When BeCdSe2 (space group I-42d) is calculated with DFT (PBEsol), the elastic constant C33 is 80.40 GPa, the elastic constant C44 is 38.02 GPa, the Poisson's ratio (Hill average) is 0.305, the longitudinal speed of sound in a polycrystal is 4.398 km/s, the transverse speed of sound in a polycrystal is 2.329 km/s and the elastic Debye temperature is 277.9 K.

When YRhBi2 (space group P4/nmm) is calculated with DFT (PBEsol), the elastic constant C33 is 120.0 GPa, the elastic constant C44 is 27.51 GPa, the Poisson's ratio (Hill average) is 0.333, the longitudinal speed of sound in a polycrystal is 3.283 km/s, the transverse speed of sound in a polycrystal is 1.643 km/s and the elastic Debye temperature is 190.7 K.

When Sc6Sn2O (space group P-3m1) is calculated with DFT (PBEsol), the elastic constant C33 is 161.2 GPa, the elastic constant C44 is 54.80 GPa, the Poisson's ratio (Hill average) is 0.248, the longitudinal speed of sound in a polycrystal is 5.623 km/s, the transverse speed of sound in a polycrystal is 3.256 km/s and the elastic Debye temperature is 401.8 K.

When ZrPt5Zn4 (space group P4/mmm) is calculated with DFT (PBEsol), the elastic constant C33 is 251.2 GPa, the elastic constant C44 is 98.89 GPa, the Poisson's ratio (Hill average) is 0.329, the longitudinal speed of sound in a polycrystal is 4.468 km/s, the transverse speed of sound in a polycrystal is 2.256 km/s and the elastic Debye temperature is 307.9 K.

When Ga2GeSe (space group I-42d) is calculated with DFT (PBEsol), the elastic constant C33 is 89.72 GPa, the elastic constant C44 is 39.88 GPa, the highest zone-centre vibration of the computed cell is 293.1 cm⁻¹, the Poisson's ratio (Hill average) is 0.273, the longitudinal speed of sound in a polycrystal is 4.460 km/s and the transverse speed of sound in a polycrystal is 2.491 km/s.

When GaAl2N2P (space group P3m1) is calculated with DFT (PBEsol), the elastic constant C33 is 269.4 GPa, the elastic constant C44 is 51.73 GPa, the Poisson's ratio (Hill average) is 0.292 and the Vickers hardness (empirical estimate) is 9.836 GPa.

When HfZrPtAu (space group P4mm) is calculated with r2SCAN meta-GGA, the elastic constant C33 is 218.8 GPa, the elastic constant C44 is 77.78 GPa, the energy of mixing from HfZrAu2 and HfZrPt2 in the P4mm structure is 13.33 meV/atom, the Poisson's ratio (Hill average) is 0.316, the longitudinal speed of sound in a polycrystal is 4.045 km/s and the transverse speed of sound in a polycrystal is 2.096 km/s.

When Ti4NiGaN2 (space group P-6m2) is calculated with DFT (PBEsol), the elastic constant C33 is 320.5 GPa, the elastic constant C44 is 80.07 GPa, the Poisson's ratio (Hill average) is 0.287, the longitudinal speed of sound in a polycrystal is 7.155 km/s, the transverse speed of sound in a polycrystal is 3.914 km/s and the elastic Debye temperature is 565.8 K.

When K4CdBi2 (space group R-3m) is calculated with DFT (PBEsol), the elastic constant C33 is 28.14 GPa, the elastic constant C44 is 2.57 GPa, the Poisson's ratio (Hill average) is 0.305, the longitudinal speed of sound in a polycrystal is 2.297 km/s, the transverse speed of sound in a polycrystal is 1.216 km/s and the elastic Debye temperature is 113.1 K.

When AuCuIn2Te4 (space group I-4) is calculated with vdW-DF3-opt2, the elastic constant C33 is 59.89 GPa, the elastic constant C44 is 22.32 GPa and the Poisson's ratio (Hill average) is 0.347.

We ran DFT (PBEsol) on HgGa4As4S (space group R3m) and found that its elastic constant C33 is 139.5 GPa, its elastic constant C44 is 32.73 GPa, its Poisson's ratio (Hill average) is 0.268, its longitudinal speed of sound in a polycrystal is 4.476 km/s, its transverse speed of sound in a polycrystal is 2.522 km/s and its elastic Debye temperature is 293.0 K.

When GaAl3As3Bi (space group R3m) is calculated with r2SCAN meta-GGA, the elastic constant C33 is 131.6 GPa, the elastic constant C44 is 35.04 GPa, the Poisson's ratio (Hill average) is 0.250, the longitudinal speed of sound in a polycrystal is 4.909 km/s, the transverse speed of sound in a polycrystal is 2.835 km/s and the elastic Debye temperature is 320.7 K.

When MoRh2Cu (space group I4/mmm) is calculated with r2SCAN meta-GGA, the elastic constant C33 is 382.5 GPa, the elastic constant C44 is 131.0 GPa, the Poisson's ratio (Hill average) is 0.321, the longitudinal speed of sound in a polycrystal is 6.030 km/s, the transverse speed of sound in a polycrystal is 3.099 km/s and the elastic Debye temperature is 432.8 K.

When CaFeCoC2 (space group I-4m2) is calculated with HISS, the elastic constant C33 is 210.5 GPa, the elastic constant C44 is 32.16 GPa and the Poisson's ratio (Hill average) is 0.252.

We ran DFT (PBEsol) on Zr10Ga6C (space group P-31m) and found that its elastic constant C33 is 155.1 GPa, its elastic constant C44 is 67.96 GPa and its Poisson's ratio (Hill average) is 0.272.

We ran HISS on La2Au4CuGa3 (space group P-4m2) and found that its elastic constant C33 is 128.4 GPa, its elastic constant C44 is 30.85 GPa and its Poisson's ratio (Hill average) is 0.387.

When ScCoGe (space group P-62m) is calculated with r2SCAN meta-GGA, the elastic constant C33 is 226.5 GPa, the elastic constant C44 is 101.5 GPa, the Poisson's ratio (Hill average) is 0.254, the longitudinal speed of sound in a polycrystal is 6.234 km/s, the transverse speed of sound in a polycrystal is 3.581 km/s and the elastic Debye temperature is 479.6 K.

We ran rVV10 on tetragonal antiperovskite Li2HOCl and found that its elastic constant C33 is 23.62 GPa, its elastic constant C44 is 17.00 GPa and its Poisson's ratio (Hill average) is 0.292.

When PbCd3Se4 (space group I-42m) is calculated with SOGGA, the elastic constant C33 is 53.88 GPa, the elastic constant C44 is 3.20 GPa, the Poisson's ratio (Hill average) is 0.450, the longitudinal speed of sound in a polycrystal is 3.036 km/s, the transverse speed of sound in a polycrystal is 0.919 km/s and the elastic Debye temperature is 99.91 K.

When Hf2MoSi2 (space group P4/mbm) is calculated with r2SCAN meta-GGA, the elastic constant C33 is 276.5 GPa, the elastic constant C44 is 147.2 GPa, the Poisson's ratio (Hill average) is 0.233, the longitudinal speed of sound in a polycrystal is 5.784 km/s, the transverse speed of sound in a polycrystal is 3.414 km/s and the elastic Debye temperature is 441.5 K.

When V2Nb3Ta2C7 (space group R3m) is calculated with DFT (PBEsol), the elastic constant C33 is 543.6 GPa, the elastic constant C44 is 248.2 GPa and the Poisson's ratio (Hill average) is 0.229.

When Bi5SbS4Te5 (space group P3m1) is calculated with rVV10, the elastic constant C33 is 42.91 GPa, the elastic constant C44 is 23.37 GPa and the Poisson's ratio (Hill average) is 0.268.

When Nb5Mo4Cu (space group P4/mmm) is calculated with DFT (PBEsol), the elastic constant C33 is 339.8 GPa, the elastic constant C44 is 65.75 GPa, the Poisson's ratio (Hill average) is 0.338, the longitudinal speed of sound in a polycrystal is 5.858 km/s, the transverse speed of sound in a polycrystal is 2.899 km/s and the elastic Debye temperature is 384.6 K.

We ran DFT (PBEsol) on MoRu3 (space group P63/mmc) and found that its elastic constant C33 is 630.1 GPa, its elastic constant C44 is 184.2 GPa, its Poisson's ratio (Hill average) is 0.267, its longitudinal speed of sound in a polycrystal is 6.885 km/s, its transverse speed of sound in a polycrystal is 3.884 km/s and its elastic Debye temperature is 536.5 K.

When HfNb2Si2 (space group P4/mbm) is calculated with DFT (PBEsol), the elastic constant C33 is 318.7 GPa, the elastic constant C44 is 133.6 GPa, the Poisson's ratio (Hill average) is 0.225, the longitudinal speed of sound in a polycrystal is 6.448 km/s, the transverse speed of sound in a polycrystal is 3.840 km/s and the elastic Debye temperature is 501.0 K.

We ran DFT (PBEsol) on Ta2Mo5 (space group R-3m) and found that its elastic constant C33 is 378.2 GPa, its elastic constant C44 is 131.5 GPa, its Poisson's ratio (Hill average) is 0.310, its longitudinal speed of sound in a polycrystal is 5.729 km/s, its transverse speed of sound in a polycrystal is 3.005 km/s and its elastic Debye temperature is 397.9 K.

When Sr2RhAgN (space group P4/mmm) is calculated with DFT (PBEsol), the elastic constant C33 is 295.6 GPa, the elastic constant C44 is 26.12 GPa, the Poisson's ratio (Hill average) is 0.278, the longitudinal speed of sound in a polycrystal is 4.423 km/s, the transverse speed of sound in a polycrystal is 2.451 km/s and the elastic Debye temperature is 292.2 K.

We ran DFT (PBEsol) on Hf6CuTe2 (space group P-62m) and found that its elastic constant C33 is 183.4 GPa, its elastic constant C44 is 70.26 GPa, its Poisson's ratio (Hill average) is 0.293, its longitudinal speed of sound in a polycrystal is 4.109 km/s, its transverse speed of sound in a polycrystal is 2.223 km/s and its elastic Debye temperature is 271.4 K.

We ran rev-vdW-DF2 on Sn3SSe5 (space group P31m) and found that its elastic constant C33 is 28.33 GPa, its elastic constant C44 is 9.80 GPa and its Poisson's ratio (Hill average) is 0.260.

When NbMo2 (space group P-3m1) is calculated with DFT (PBEsol), the elastic constant C33 is 357.1 GPa, the elastic constant C44 is 125.3 GPa, the Poisson's ratio (Hill average) is 0.312, the longitudinal speed of sound in a polycrystal is 6.268 km/s, the transverse speed of sound in a polycrystal is 3.278 km/s and the elastic Debye temperature is 433.9 K.

When BSi2P (space group I-42d) is calculated with r2SCAN meta-GGA, the elastic constant C33 is 234.4 GPa, the elastic constant C44 is 126.8 GPa, the Poisson's ratio (Hill average) is 0.170, the Vickers hardness (empirical estimate) is 16.11 GPa, the longitudinal speed of sound in a polycrystal is 10.01 km/s and the transverse speed of sound in a polycrystal is 6.308 km/s.

We ran r2SCAN meta-GGA on MgPt4Pd4 (space group I4/mmm) and found that its elastic constant C33 is 263.9 GPa, its elastic constant C44 is 104.8 GPa, its Poisson's ratio (Hill average) is 0.342, its longitudinal speed of sound in a polycrystal is 4.451 km/s, its transverse speed of sound in a polycrystal is 2.184 km/s and its elastic Debye temperature is 295.6 K.